First-principles data

formula; symmetry; case; method; remark; result
bare Cu(111); -; Cl atom (bonded to 3 Cu of the surface) of reacted WO2Cl2 (split into ClO2W (on Cu) and Cl (on Cu)), coverage 1.14 per nm²; RPBE ΔSCF on r2SCAN+rVV10 geometries; "its lab check passed, but had no case like this; other products may be lower"; Cl 2p3/2 binding energy (referenced to the Fermi level, calibrated to one measured line) 198.36 eV
h-BN; P63/mmc; B on N's site, at the measured lattice, charge +1, spin 1/2, about C1 symmetry, nucleus: N with 3 B at 1.44 to 1.47 Å, 2.56 Å from the atom with the most spin; HSE06 hybrid DFT; the state is in doubt; "nitrogen-14 hyperfine interaction tensor eigenvalue closest to zero 10.8 MHz; ¹⁴N A-tensor eigenvalue of intermediate magnitude 11.1 MHz; A(¹⁴N) principal value (largest in magnitude) 21.6 MHz; core-polarization contribution to the ¹⁴N isotropic hyperfine coupling constant -2.95 MHz"